formula	symmetry	case	method	remark	result
gaseous FeBr2(CO)2	-	name: dibromodicarbonyliron	ωB97M-V//ωB97X-D3(BJ)	a ground state's spin is unsure	change in the cation's energy on relaxing from the neutral's geometry -0.25 eV
MoOCl₂ adsorbate on Mo(321)	-	-	rev-vdW-DF2	some starts fell apart, so it may be short-lived	zero-point energy change on adsorption 0.03 eV; net Bader charge on the adsorbate -1.69 e; work function change on adsorption (one adsorbate per 1.11 nm²) 0.14 eV; highest harmonic wavenumber of the adsorbate 469 cm-1
Lu8Te	P-62m	r2SCAN structure	LAK	-	mean Fermi velocity 3.51 ×10⁵ m/s
adsorbed HCp on the (111) surface of Al₃Sc terminated by both aluminum and scandium	-	-	rev-vdW-DF2	-	zero-point energy change on adsorption 0.03 eV; net Bader charge on the adsorbate -1.15 e; work function change on adsorption (one adsorbate per 1.16 nm²) -0.43 eV; highest harmonic wavenumber of the adsorbate 3126 cm-1
a-InGaZnO₄ (cooling rate 270 K/ps)	-	11 non-hydroxyl O atoms (those within 4 Å of the defect) at interstitial H (charge -1; as a hydroxyl; nearest metals In at 2.6 Å, In at 2.7 Å, Ga at 2.8 Å, In at 2.8 Å and In at 3.0 Å)	DFT (r2SCAN)	not checked against measurements; a learned potential made the glass; metals trap two of the electrons, and in HSE06 such forms are almost never as stable as charge +1; includes a lasting rearrangement of the glass; without the cell's charged background, about 0.2 eV higher per unit of positive charge	mean initial-state O 1s binding-energy shift (relative to the same atoms without the defect) 0.04 eV
glassy Zn₂SiO₄	-	reaction Si-O + H2O → Si-OH + H-O of one molecule with one Si-O bond, at one 1.62 Å bond chosen for a low-energy saddle point, where the Si under attack has 4 O neighbours and the leaving O has 1 Si and 2 Zn, its other bonds lying at 95° and 142° to this one	r²SCAN on r²SCAN+rVV10 geometries	barely checked against measurements; a learned potential made the glass; other bonds change too; probably about 0.2 eV too low, to judge by coupled cluster on molecules; the search is unsure in glasses with a metal; the attacked bond doesn't fully break; includes a lasting rearrangement of the glass	transition-state energy (relative to the free gas and the empty glass) 0.01 eV
electron-attachment-induced fragmentation of vapor-phase IrCl(CO)₃ into Ir(CO)₃⁻ and neutral Cl	-	-	r²SCAN-D4//ωB97X-D3(BJ)	not checked against measurements	thermochemical threshold energy at 0 K 1.20 eV
cubic aluminium (Al)	Fm3̄m	V solute–vacancy exchange jump into a neighboring Al site, hop length 2.83 Å, hop vector (0, 0.5, 0.5) in units of the lattice vectors a, b, c	DFT-PBEsol	not checked against measurements; sensitive to the k-points; not relaxed in its magnetic state	energy barrier 1.52 eV
2H-WSe2	P63/mmc	K on W's site	hybrid DFT (HSE06)	-	highest stable charge 0.00 e; lowest stable charge -2 e
unsupported (101) nanosheet comprising 5 cationic layers of t-ZrO₂ (P42/nmc)	-	each surface loses 4 O per 45 Å² cell and gains 2 F per O lost, hkl referred to a 3.6 × 3.6 × 5.2 Å cell	r²SCAN+rVV10	not checked against measurements; it may have no barrier to the lower form; only metastable	mean bond length in cation layer 1 (counted from the surface, mean of both faces) 2.135 Å; mean bond length in cation layer 2 (counted from the surface, mean of both faces) 2.125 Å; mean bond length in cation layer 3 (counted from the surface, mean of both faces) 2.143 Å
w-GaN:In with In at 4.17% of cation sites	-	σ = 0, single SQS configuration, Ga₄₆In₂N₄₈	DFT-PBEsol	not checked against measurements	lattice constant a 3.197 Å; lattice constant c 5.208 Å
B3 aluminium arsenide	-	interstitial P (Pᵢ), dopant-favourable growth limit, μ_P − μ_P(elemental) = -0.24 eV	r²SCAN with HSE06 band edges	a lower state may be missing; the guest may have taken a host atom's site; not checked against measurements	formation energy with Fermi level at valence band top (charge +1) 2.63 eV
bond scission of TeS⁺ in vacuum leading to separated Te⁺ and S	-	-	ωB97M-V//ωB97X-D3(BJ)	not checked against measurements	dissociation energy at 0 K 3.48 eV
alpha-quartz silicon(IV) oxide	P3₂21	Bi atom occupying a Si lattice site (Bi_Si), charge-state-specific ground-state geometry	DFT (r2SCAN)	not checked against measurements	relaxation volume (charge 0) 21.5 Å³
freestanding Hf₀.₅Zr₀.₅O₂ membrane with (111) faces and 5 cation layers, derived from the polar oIII polymorph (Pca2_1)	-	c as the polar axis, Hf layers alternating with Zr layers, each surface carrying 4 adsorbed HF per 45 Å²	PBEsol on r²SCAN+rVV10 geometries	not checked against measurements; includes the effect of the field from its faces' net charge	excess energy per surface area (mean of both faces, relative to the crystal and free HF at 0 K) -0.799 J/m²; energy relative to the bulk monoclinic (P21/c) phase and free HF at 0 K -171.1 meV per cation; energy change from the bare film (per HF taken up, negative if favorable) -1.522 eV
bare Ru(0001)	-	reaction AlEt3 → AlEt2* + Et* (AlEt3 = triethylaluminium), 1.01 nm² cell, gas at 10 Pa	transition-state theory on rev-vdW-DF2//r²SCAN+rVV10	this method missed its lab check on sticking probabilities; an upper limit; no saddle was found	log10 of the reaction probability per collision (250 °C) 0.0